Task: estimate the LAK on r²SCAN geometries result for a Zn atom (bonded to 5 O; to 4 O without the defect; 3.97 Å from the defect) at an O vacancy holding one H (charge +1; as H on metal; the missing O was bonded to 1 In, 1 Ga and 2 Zn; nearest metals Zn at 1.7 Å, Zn at 1.8 Å, Ga at 2.1 Å, In at 3.0 Å and Zn at 3.2 Å) in InGaZnO₄ quenched into the amorphous state at 3 K ps⁻¹ (remark: such values missed their lab check; a learned potential made the glass; includes a lasting rearrangement of the glass).
Answer: electric quadrupole interaction constant C_Q(⁶⁷Zn) -23.9 MHz

Q: What does DFT (LDA) give for t-phase ZrO₂ (space group P42/nmc) with 6.25 cation% Ba and 6.25 cation% W (cell and ions relaxed to zero stress, single Zr₂₈Ba₂W₂O₆₄ SQS cell) (remark: not checked against measurements; the tetragonal cell is distorted, and is tetragonal only on average)?
A: The mean high-frequency relative permittivity is 5.60.

Task: estimate the r²SCAN+rVV10 result for one Nb atom on free-standing graphene with a single C vacancy whose 3 rim atoms are replaced by N (where it lands) (remark: this method missed its lab check).
Answer: vertical distance from the sheet midplane 0.75 angstrom

Q: What does RPBE give for the cobalt (0001) face carrying 25% of a monolayer of S (remark: the added element's arrangement is assumed)?
A: The work function φ is 5.25 eV.

Q: What does r²SCAN+rVV10 give for layered hexagonal GaN co-doped with 4.17 cat% Mg and 2.08 cat% Nb, held flat (cell and ions relaxed to zero stress, single Ga₄₅Mg₂NbN₄₈ SQS cell)?
A: The effective number of nearest neighbors of Ga is 3.5, the average length of bonds to Ga is 1.941 angstrom, the effective number of nearest neighbors of Mg is 4.0, the average length of bonds to Mg is 2.063 angstrom, the effective number of nearest neighbors of Nb is 4.0 and the average length of bonds to Nb is 1.972 angstrom.

Task: estimate the ωB97M-V//ωB97X-D3(BJ) result for gaseous Ta(OEt) (name: ethoxotantalum) (remark: not checked against measurements).
Answer: IE_v 6.65 eV, vertical electron affinity EA_v 0.16 eV, AEA 0.29 eV and vertical electron detachment energy of the anion 0.38 eV

Q: What does PBEsol on r²SCAN geometries give for the recoil ejection of S from the surface of monolayer MoS₂ (PKA: outermost S with 3 S–Mo bonds to the surface, direction: outward normal, cell: 1.40 nm², temperature: 0 K) (remark: not checked against measurements)?
A: The energy to remove a neutral S atom to infinity without relaxation is 6.65 eV.

Task: estimate the ωB97X-D3(BJ) result for gaseous S(OH)2 (name: dihydroxosulfur).
Answer: distance between the central S atom and a coordinating O atom 1.638 angstrom and bond angle ∠(O–S–O) 103 deg

Q: What does one-shot HSE06 on r²SCAN+rVV10 orbitals and geometries give for a free-standing (100) film of 8 cation layers cut from polar orthorhombic (Pca21) HfO2 (polar axis c, with 2 H2O taken up on each face per 25 Å² cell) (remark: this method missed its lab check; sensitive to the arrangement of H; the k-mesh can miss a band edge)?
A: The mean bulk-based ionization potential (IP) of the top and bottom surfaces is 7.00 eV.

Task: estimate the r²SCAN+rVV10 result for an inhibitor layer of (dimethylamino)dimethyl(3,3,3-trifluoropropyl)silane (bound by SiMe2(C2H4CF3)(NMe2) + H* → SiC5H10F3* + C2H7N) on a-SiO₂ (4.1 OH/nm²) (supercell area 1.45 nm², surface density 0.7 molecules per nm²) (remark: one patch of a glass that a learned potential made; the slab has a lower form).
Answer: fractional surface coverage by the molecules' van der Waals spheres 0.30, maximum opening diameter 7.9 angstrom and mean h_top of the molecules, measured from the surface 3.7 angstrom

Task: estimate the DFT (r2SCAN) result for an In atom (bonded to 4 O and 1 H; to 5 O without the defect; 2.12 Å from the defect) at an O vacancy holding one H (charge +1; as H on metal; the missing O was bonded to 1 In, 1 Ga and 2 Zn; nearest metals Ga at 1.8 Å, Zn at 1.9 Å, In at 2.4 Å, Zn at 2.6 Å and Ga at 3.6 Å) in amorphous In-Ga-Zn-O (In:Ga:Zn = 1:3:2) (remark: not checked against measurements; a learned potential made the glass; without the cell's charged background, about 0.2 eV higher per unit of positive charge; with the core hole its sign may differ).
Answer: In 1s XPS binding energy shift (initial-state approximation) referenced to the mean of all In sites in the defect-free film 0.37 eV and initial-state In 1s core-level binding energy shift relative to the same atom in the defect-free structure 0.19 eV

Q: What does hybrid DFT (HSE06) give for O-vacancy defect near the interface of an amorphous SiO₂ film on amorphous InGaZnO₄ (model #2) (2.9 Å deep in the a-SiO₂ layer measured from interface 1, bonded to 2 Si) (remark: one site in one model; a metastable level; the defect moves or rebonds away from this site; includes a wider rearrangement of the stack; the carrier is trapped on other atoms nearby; not converged with the cell's size; this method missed its lab check; includes rebonding)?
A: The Franck–Condon (vertical) transition level from charge +1 to 0, above E_v of a-InGaZnO₄ is 2.98 eV, the Franck–Condon (vertical) transition level from charge 0 to +1, above E_v of a-InGaZnO₄ is 0.72 eV and the configuration-coordinate difference ΔQ between the +1 and 0 charge states is 5.8 amu^½ Å.

Task: estimate the ωB97M(2)//PBE0-D3(BJ) result for the gas-phase reaction Ge(NEtMe)4 + H2S → Ge(NEtMe)3(SH) + HNEtMe (remark: not checked against measurements).
Answer: reaction enthalpy at 298 K -29.4 kJ mol⁻¹

Q: What does r²SCAN on HSE06 geometries give for N on As's site next to a vacancy of Ga in zinc-blende GaAs (F-43m) (charge -2, spin 1/2, about C1 symmetry, nucleus: Ga with 4 As at 2.47 to 2.50 Å, 5.77 Å from the atom with the most spin) (remark: the isotropic part lacks core polarization; in a test radical the isotropic part was over 25% off the all-electron value)?
A: The gallium-69 contact hyperfine constant is 41.1 MHz and the ⁶⁹Ga anisotropic hyperfine parameter b (A∥ = a + 2b) is 10.6 MHz.

Q: What does LDA on r²SCAN+rVV10 geometries give for the 180° DW on (110) in o-Hf₀.₅Zr₀.₅O₂ (Pca21) (with the tetragonal pattern reversed and the polar layers in register, cations ordered in planes that alternate along a) (remark: not checked against measurements)?
A: The domain wall energy per unit area is 142 mJ/m² and the DW motion barrier, whole wall one step, O crossing the cation plane is 68.6 mJ/m².

Q: What does CCSD(T)//ωB97X-D3(BJ) give for the gas-phase dissociative electron attachment e⁻ + SbH2(NMe2) → SbH(NMe2)⁻ + H (remark: not checked against measurements)?
A: The thermodynamic threshold (T = 0 K) is 1.47 eV.

Task: estimate the LAK on r²SCAN geometries result for the O atom (of those within 4 Å) whose 1s level changes most at an O vacancy holding two H (charge 0) in amorphous InGaO_x (In/Ga = 3/1) (remark: such values missed their lab check; a learned potential made the glass).
Answer: mean abs(C_Q) of ¹⁷O over 4 sites 3.06 MHz, lowest absolute value of C_Q(¹⁷O) across 4 sites 2.04 MHz, largest absolute ¹⁷O NQCC (C_Q) of 4 oxygen sites 5.46 MHz and standard deviation (1σ) of the magnitude of the ¹⁷O quadrupolar coupling constant C_Q over 4 sites 1.62 MHz

Q: What does ωB97M-V without VV10//ωB97X-D3(BJ) give for gaseous AsF2Br (name: bromodifluoroarsine)?
A: The electric dipole moment is 2.23 D.

Task: estimate the r²SCAN+rVV10 result for a top Ni atom (originally bonded to 5 Cl) carrying 1 Br (the surface has 1 Cl fewer) on (10-14)-oriented NiCl₂ surface (1.44 nm² surface cell).
Answer: Bader charge on Ni 1.08 e, outward atomic displacement of Ni 0.02 angstrom, bond length from the Ni atom to its nearest bonded surface atom 2.30 angstrom and CN of Ni to the surface (remaining bonds, excluding ligands) 4

Q: What does DFT (LDA) give for a rutile TiO₂/HfO₂ (100) superlattice (1 and 1 cation planes in turn, stress-free, space group Cmm2, the ideal rutile cell's axes) (remark: the same calculation in PBEsol on the r2SCAN+rVV10 structure missed its lab check)?
A: The aa component of the electronic dielectric tensor is 5.69, the ε_∞ (E ∥ b) is 5.69 and the high-frequency relative permittivity parallel to the c axis is 6.10.

Task: estimate the scalar-relativistic Hartree-Fock result for a neutral Tl atom interacting with a second neutral Tl atom in vacuum (lowest electronic state obtained, classical binary collision, repulsive part of the potential only, energy in the centre-of-mass frame) (remark: not checked against measurements).
Answer: elastic momentum-transfer cross section Q_m at 100 eV 6.38 Å², elastic momentum-transfer cross section Q_m at 300 eV 4.26 Å², elastic momentum-transfer cross section Q_m at 1000 eV 2.49 Å² and elastic momentum-transfer cross section Q_m at 3000 eV 1.43 Å²

Q: What does DD-r²SCAN give for interstitial H in HfSiO4 (I41/amd) (net spin 1 μB at charge 0 and 0 μB at charge -1) (remark: one charge is never the lowest (negative U); one vibration describes it poorly; from an extrapolated curve; such barriers missed their lab check, and real ones can be far lower)?
A: The height of the crossing point above the initial-state minimum in the configuration coordinate diagram, electron capture at q = 0 is 0.24 eV.

Task: estimate the optB88-vdW//rev-vdW-DF2 result for Rh(CH3NC(CH2)NCH3)(CO)2 adsorbed on Si-terminated MnP-type RhSi(011) (axes b < a < c) (remark: the same calculation in rev-vdW-DF2 missed its lab check).
Answer: formation energy relative to Rh(s), CH₄(g), NH₃(g), H₂O(g) and H₂(g) 5.68 eV

Task: estimate the PBEsol ΔSCF on r²SCAN+rVV10 geometries result for an N atom (in C6H18N3Zr; bonded to 2 C and Zr; accepting an H bond from N; one of 3 alike) of the adsorbed product of the step N-H* + Zr(NMe2)4 → N-Zr(NMe2)3* + HNMe2 on β-Si3N4(0001) with 6.0 NH2 and 6.0 NH per nm² (coverage 0.67 per nm²) (remark: not checked against measurements; the product may have lower forms).
Answer: nitrogen 1s binding energy minus that of nitrogen bonded to 2 carbon atoms and one zirconium atom in gaseous Zr(NMe2)4 -1.62 eV